Within HSE06, chalcopyrite ZnSnP2 in I-42d (+3% biaxial strain in the (110) plane) is found to have a relative change in the (110) interplanar spacing of -1.561 %.